[r2SCAN] (100)-oriented Ir2UGe2 surface in P4/nmm, no. 129, film thickness 6.2 Å (remark: not the ground state): magnetization M = 0.4 μ_B/atom
[PBEsol] (111)-oriented L12 Co3V surface, film thickness 8.0 Å (remark: doubtful): magnetization M = 0.6 μ_B/atom